First-principles data

formula, symmetry, case, theory, remark, result
hafnium metal (Hf), P6_3/mmc, substitutional vanadium atom, optB86b-vdW on r2SCAN geometries, not checked against measurements, "dissolution energy of V, referenced to bulk V 1.03 eV"
tantalum(III) nitride (TaN), P-62m, substitutional Be impurity at the N site, RPBE on r2SCAN geometries, not checked against measurements; may not be converged with the cell's size, "heat of solution of beryllium (references: bulk Be, N2) 4.37 eV"
extra Be atom in porous organosilicate dielectric (SiCOH) with 2 CH3 : 3 Si, -, "+1 charge state, Fermi level at the middle of the gap, averaged over supercells using the most stable site in each", DD-PBE0 on r2SCAN geometries, not checked against measurements; the glass is a bond-switching model, dissolution energy with respect to a free Be atom -2.34 eV
amorphous Al3O3N with one added W atom, -, "+1 charge state, Fermi level at the middle of the gap, averaged over supercells using the most stable site in each", DFT-r2SCAN, not checked against measurements; a learned potential made the glass, E_sol (ref. bulk W) 4.82 eV; dissolution energy with respect to a free W atom -3.11 eV
Ru2Al3, I4/mmm, substitutional Ir impurity at the Ru site, RPBE on r2SCAN geometries, not checked against measurements, solution energy of Ir relative to bulk Ir and bulk Ru -0.66 eV
NbSi2, P6222, "C trapped at a vacancy of Nb, C next to 4 Si, including the vacancy's formation, C taken from CH4 with release of H2, removed Nb referred to the pure element", RPBE on rescaled r2SCAN geometries, not checked against measurements, solution energy without ZPE correction 6.89 eV; ZPE-corrected solution energy (ZPE from r2SCAN) 6.34 eV
borosilicate glass with four B to 15 Si (modelled as Si30B8O72), -, "one He atom, at one cell's lowest site, centred 3.18 Å from the nearest atom of the undisturbed glass, closest contact He to O 3.19 Å", r2SCAN on r2SCAN+rVV10 geometries, not checked against measurements; the glass is a bond-switching model, "solution energy (relative to the free gas, negative if bound) -0.01 eV"
amorphous Ga2O3 with one added Ga atom, -, "+1 charge state, Fermi level at the middle of the gap, averaged over supercells using the most stable site in each", r2SCAN+rVV10 on r2SCAN geometries, not checked against measurements; a learned potential made the glass; charge or spin leaves the guest in some cells, E_sol (ref. bulk Ga) -1.60 eV; dissolution energy with respect to a free Ga atom -4.63 eV
aluminium (Al), Fm-3m, substitutional W atom, RPBE on r2SCAN geometries, not checked against measurements, "dissolution energy of W, referenced to bulk W -0.15 eV"
MoC, P-6m2, Hf on Mo's site, PBEsol on r2SCAN geometries, not checked against measurements, solution energy of Hf relative to bulk Hf and bulk Mo 0.66 eV
tantalum disilicide (TaSi2), P6_222, "nitrogen trapped by the tantalum vacancy, N neighboring 4 Si, incl. Ta vacancy formation, μ_N from NH3 with H2 as product, μ_Ta from pure Ta", RPBE on rescaled r2SCAN geometries, not checked against measurements, solution energy without ZPE correction 5.02 eV; ZPE-corrected solution energy (ZPE from r2SCAN) 4.61 eV
dinickel silicide (Ni2Si), Pnma, "substitutional Cd impurity at the Si site, Δμi ≤ 0 and vacancy E_f ≥ 0 as the only bounds on the rich limits, no limits from other compounds", PBEsol on r2SCAN geometries, not checked against measurements, dissolution energy of Cd from bulk Cd (Ni-rich) 0.47 eV; dissolution energy of Cd from bulk Cd (Si-rich) 2.34 eV
an extra Ge atom in amorphous ZrO2, -, "charge +2, Fermi level at mid-gap, mean over cells' lowest sites", DD-PBE0 on r2SCAN geometries, not checked against measurements; a learned potential made the glass, dissolution energy with respect to a free Ge atom -3.85 eV
titanium monoaluminide (TiAl), P4/mmm, "bromine trapped by the titanium vacancy, Br coordination: 4 Ti + 8 Al, incl. E_f(V_Ti) vs. elemental Ti, Br source: HBr, H2 released", r2SCAN+rVV10 on rescaled r2SCAN geometries, "not checked against measurements; run without spin, though r2SCAN would give the crystal moments", solution energy without ZPE correction 2.65 eV; ZPE-corrected solution energy (ZPE from r2SCAN) 2.64 eV
one Rh interstitial in phosphorus-doped silica glass with one P per eight Si, -, "+3 charge state, Fermi level at the middle of the gap, averaged over supercells using the most stable site in each", DD-PBE0 on r2SCAN geometries, not checked against measurements; the glass is a bond-switching model, dissolution energy with respect to a free Rh atom 3.35 eV
Al3Sc, Pm-3m, "Re on Al's site, rich limits set by the pure elements or spontaneous vacancies, ignoring other compounds", optB86b-vdW on r2SCAN geometries, not checked against measurements, dissolution energy of Re from bulk Re (Al-rich) 0.61 eV; dissolution energy of Re from bulk Re (Sc-rich) -0.03 eV
rhodium aluminide (RhAl), Pm-3m, "substitutional Si impurity at the Rh site, Δμi ≤ 0 and vacancy E_f ≥ 0 as the only bounds on the rich limits, no limits from other compounds", RPBE on r2SCAN geometries, not checked against measurements, dissolution energy of Si from bulk Si (Rh-rich) 3.15 eV; dissolution energy of Si from bulk Si (Al-rich) 1.57 eV
amorphous Zr2Al2O7 with one added Rh atom, -, "+3 charge state, Fermi level at the middle of the gap, averaged over supercells using the most stable site in each", PBEsol on r2SCAN geometries, not checked against measurements; a learned potential made the glass, E_sol (ref. bulk Rh) 3.24 eV; dissolution energy with respect to a free Rh atom -3.43 eV
RhSi, Pnma, "Ru on Rh's site, rich limits set by the pure elements or spontaneous vacancies, ignoring other compounds", optB86b-vdW on r2SCAN geometries, not checked against measurements, dissolution energy of Ru from bulk Ru (Rh-rich) 0.52 eV; dissolution energy of Ru from bulk Ru (Si-rich) -1.05 eV
Nb2N, P-31m, "Ti on Nb's site, rich limits set by the pure elements or spontaneous vacancies, ignoring other compounds", PBEsol on r2SCAN geometries, not checked against measurements, dissolution energy of Ti from bulk Ti (Nb-rich) -0.73 eV; dissolution energy of Ti from bulk Ti (N-rich) -2.33 eV
an extra Zn atom in amorphous Ta50N32O18, -, "relaxed from the largest voids, mean over sites", PBEsol on r2SCAN geometries, not checked against measurements; a learned potential made the glass; the glass settled further at some sites, E_sol (ref. bulk Zn) 0.92 eV
elemental tantalum (Ta), P4_2/mnm, "substitutional Rh atom, lowest-energy inequivalent site", PBEsol on r2SCAN geometries, not checked against measurements, "dissolution energy of Rh, referenced to bulk Rh -1.38 eV"
titanium diboride (TiB2), P6/mmm, "N interstitial, energetically most favorable site, gaseous N2 as the N reservoir", r2SCAN+rVV10 on rescaled r2SCAN geometries, not checked against measurements, solution energy without ZPE correction 4.57 eV; ZPE-corrected solution energy (ZPE from r2SCAN) 4.63 eV
moly disilicide (MoSi2), I4/mmm, substitutional La impurity at the Si site, RPBE on r2SCAN geometries, not checked against measurements; may not be converged with the cell's size, solution energy of La relative to bulk La and bulk Si 4.62 eV
TiN, Fm-3m, Cd on Ti's site, PBEsol on r2SCAN geometries, not checked against measurements, solution energy of Cd relative to bulk Cd and bulk Ti 6.38 eV
HfC, Fm-3m, interstitial Pd, PBEsol on r2SCAN geometries, not checked against measurements; it pushes an atom of C off its site, "dissolution energy of Pd, referenced to bulk Pd 6.78 eV"
amorphous Na2Si2O5 network, -, "one H2 molecule, most favorable site in one cell, center to nearest glass atom 2.57 Å before insertion, shortest contact after insertion 2.51 Å for H–Na", r2SCAN+rVV10, not checked against measurements; a learned potential made the glass, "solution energy (relative to the free gas, negative if bound) -0.18 eV; change in zero-point energy on dissolution 0.08 eV"
amorphous AlN with one added Ni atom, -, "+3 charge state, Fermi level at the middle of the gap, averaged over supercells using the most stable site in each", DFT-r2SCAN, not checked against measurements; a learned potential made the glass; charge or spin leaves the guest in some cells, E_sol (ref. bulk Ni) 4.30 eV; dissolution energy with respect to a free Ni atom -0.29 eV
interstitial Sc in organosilicate glass (SiCOH) with a CH3/Si ratio of 2/3, -, "+2 charge state, Fermi level at the middle of the gap, averaged over supercells using the most stable site in each", DFT-r2SCAN, not checked against measurements; the glass is a bond-switching model, E_sol (ref. bulk Sc) 0.86 eV; dissolution energy with respect to a free Sc atom -3.15 eV
TiAlN2, I4_1/amd, "P interstitial, most stable configuration, P chemical potential from PH3 (reactant) and H2 (product)", r2SCAN+rVV10 on rescaled r2SCAN geometries, "not checked against measurements; the small cell strains the interstitial, raising its energy", solution energy without ZPE correction 7.57 eV; ZPE-corrected solution energy (ZPE from r2SCAN) 7.41 eV
ruthenium monosilicide (RuSi), Pm-3m, "I interstitial, minimum-energy configuration, I_Si plus kicked-out Si, I coordination 8 Ru + 7 Si, off-lattice host Si, μ_I from HI (reactant) and H2 (product)", PBEsol on rescaled r2SCAN geometries, "not checked against measurements; the small cell strains the interstitial, raising its energy", solution energy without ZPE correction 11.60 eV; ZPE-corrected solution energy (ZPE from r2SCAN) 11.62 eV
niobium diboride (NbB2), P6/mmm, "O interstitial, O absorbed from O2 gas into its preferred site, coordinated to 2 B", DFT-r2SCAN, "not checked against measurements; the real crystal is probably full of vacancies, unlike this ideal one", solution energy without ZPE correction 1.66 eV; ZPE-corrected solution energy 1.74 eV